Computed values

Compound & Symmetry & Theory & Result \\
\hline
nickel indium antimonide (Ni$_{4}$InSb$_{12}$) & Im$\bar{3}$ & r²SCAN & unscreened free-electron (Drude) plasma energy 3.91 eV; first (lowest) plasmon energy 15.47 eV; solar-weighted absorptance of an optically thick sample 36 %; daylight transmittance of a 10 nm film 14 %; mean interband ε″ (800–2500 nm) 44 \\
holmium nickel silicide (HoNiSi$_{2}$) & Cmcm & r²SCAN & unscreened free-electron (Drude) plasma energy 4.86 eV; minimum unscreened ħω_p over polarizations 3.95 eV; first (lowest) plasmon energy 17.33 eV; solar-weighted absorptance of an optically thick sample 46 %; daylight transmittance of a 10 nm film 26 %; hyperbolic bandwidth 0.00 eV \\
intermetallic MgIn$_{5}$Sn & P4/mmm & r²SCAN & unscreened free-electron (Drude) plasma energy 7.42 eV; minimum unscreened ħω_p over polarizations 7.31 eV; first (lowest) plasmon energy 11.48 eV; −ε′/ε″ (633 nm) 1.7; solar-weighted absorptance of an optically thick sample 16 %; daylight transmittance of a 10 nm film 14 % \\
intermetallic Ag$_{15}$ZnIn$_{4}$ & P4/mmm & r²SCAN & unscreened free-electron (Drude) plasma energy 7.81 eV; minimum unscreened ħω_p over polarizations 7.34 eV; −ε′/ε″ (633 nm) 2.6; solar-weighted absorptance of an optically thick sample 15 %; daylight transmittance of a 10 nm film 37 %; hyperbolic bandwidth 0.00 eV \\
nickel boride (Ni$_{2}$B) & C2/m & r²SCAN & unscreened free-electron (Drude) plasma energy 4.69 eV; minimum unscreened ħω_p over polarizations 3.37 eV; first (lowest) plasmon energy 23.24 eV; −ε′/ε″ (633 nm) 0.26; solar-weighted absorptance of an optically thick sample 40 %; daylight transmittance of a 10 nm film 25 % \\
La2YS3 & P-3m1 & r²SCAN & unscreened free-electron (Drude) plasma energy 5.47 eV; minimum unscreened ħω_p over polarizations 5.32 eV; first (lowest) plasmon energy 12.08 eV; −ε′/ε″ (633 nm) 1.8; solar-weighted absorptance of an optically thick sample 33 %; daylight transmittance of a 10 nm film 75 % \\
intermetallic ScPd$_{9}$Bi$_{2}$ & P4/mmm & r²SCAN & unscreened free-electron (Drude) plasma energy 2.83 eV; minimum unscreened ħω_p over polarizations 2.21 eV; −ε′/ε″ (633 nm) 0.03; solar-weighted absorptance of an optically thick sample 39 %; daylight transmittance of a 10 nm film 15 %; hyperbolic bandwidth 0.00 eV \\
Ba2Ag5Zn5 & Pmmm & r²SCAN & unscreened free-electron (Drude) plasma energy 5.15 eV; minimum unscreened ħω_p over polarizations 3.94 eV; first (lowest) plasmon energy 8.38 eV; −ε′/ε″ (633 nm) 0.94; solar-weighted absorptance of an optically thick sample 26 %; daylight transmittance of a 10 nm film 33 % \\